{"compound": "Zr3O3N2", "space_group": "P-1", "system": "temperature: 1200", "method": "PET-MAD corrected by r2SCAN, by classical dynamics", "mean CLTE, 300 K to 1200 K (MD, DFT-corrected potential) [ppm/°C]": 2.2}
{"compound": "PbMg8Si7F48", "space_group": "R-3, no. 148", "system": "temperature: 1200", "method": "PET-MAD corrected by r2SCAN, by classical dynamics", "mean CLTE, 300 K to 1200 K (MD, DFT-corrected potential) [ppm/°C]": 27.9}
{"compound": "Zr2GeSiSe2", "space_group": "P-4m2, no. 115", "system": "temperature: 1200", "method": "PET-MAD corrected by r2SCAN, by classical dynamics", "mean CLTE, 300 K to 1200 K (MD, DFT-corrected potential) [ppm/°C]": 12.1}